Calculated properties

Experiment gives Mg on ZnSe a Schottky barrier for electrons of 0.7 eV (300 K, n-type). At the r2SCAN with HSE06 band edges level, Mg on ZnSe(110) (remark: this method failed a lab check: a barrier's change between two contacts on one III–V crystal; this method failed a lab check: a barrier's change between two nitrides or other such compounds on Si or Ge) shows an n-type Schottky barrier of 0.471 eV and a p-type Schottky barrier of 1.82 eV. According to r2SCAN+rVV10 with HSE06 band edges, BaSrTi2O6 (110) [perovskite (100)] contacted by Cu (100), lattice match 2 (remark: this method failed a lab check: a barrier's change between two metals on one substrate) has an n-type Schottky barrier of 0.169 eV and a p-type Schottky barrier of 3.14 eV. According to r2SCAN+rVV10 with HSE06 band edges, SrZn2P2 (0001) contacted by YMg (111) (remark: this method failed a lab check: a barrier's change between two metals on one substrate) has an n-type Schottky barrier of 0.755 eV and a p-type Schottky barrier of 0.690 eV. According to r2SCAN+rVV10 with HSE06 band edges, P4/nmm ZrS(001) on P-31m CaSb2O6(10-12) (remark: this method failed a lab check: a barrier's change between two metals on one substrate) has an n-type Schottky barrier of 0.0786 eV and a p-type Schottky barrier of 4.73 eV. At the r2SCAN+rVV10 with HSE06 band edges level, GaP (100) contacted by TiSi2 (010) [Cmcm], lattice match 2 (remark: this method failed a lab check: a barrier's change between two metals on one substrate) shows an n-type Schottky barrier of 1.63 eV and a p-type Schottky barrier of 0.580 eV. According to r2SCAN+rVV10 with HSE06 band edges, P63/mmc NbSe2(0001) on P43212 ZnP2(001) (remark: this method failed a lab check: a barrier's change between two metals on one substrate) has an n-type Schottky barrier of 1.28 eV and a p-type Schottky barrier of 0.848 eV. At the r2SCAN+rVV10 with HSE06 band edges level, Sr2PdO3 (001) contacted by TiAl3 (101) (remark: this method failed a lab check: a barrier's change between two metals on one substrate) shows an n-type Schottky barrier of 0.627 eV and a p-type Schottky barrier of 1.40 eV. According to r2SCAN+rVV10 with HSE06 band edges, Ba3Nb2O8 (01-12) contacted by Cu (100), lattice match 3 (remark: this method failed a lab check: a barrier's change between two metals on one substrate) has an n-type Schottky barrier of 2.02 eV and a p-type Schottky barrier of 4.17 eV. According to r2SCAN+rVV10 with HSE06 band edges, Fm-3m Au(111) on I4/mcm TlInSe2(110) (remark: this method failed a lab check: a barrier's change between two metals on one substrate) has an n-type Schottky barrier of 0.419 eV and a p-type Schottky barrier of 0.529 eV. At the r2SCAN+rVV10 with HSE06 band edges level, CoCr2O4 (110) contacted by Cu2SnTe3 (010) (remark: this method failed a lab check: a barrier's change between two metals on one substrate) shows an n-type Schottky barrier of 1.75 eV and a p-type Schottky barrier of 2.11 eV. According to r2SCAN+rVV10 with HSE06 band edges, GdVO4 (110) contacted by YSb (100) (remark: this method failed a lab check: a barrier's change between two metals on one substrate; 4f levels left out) has an n-type Schottky barrier of 0.447 eV and a p-type Schottky barrier of 4.01 eV. At the r2SCAN+rVV10 with HSE06 band edges level, Na2Te (111) contacted by LiGa (111) (remark: this method failed a lab check: a barrier's change between two metals on one substrate) shows an n-type Schottky barrier of 0.790 eV and a p-type Schottky barrier of 1.93 eV.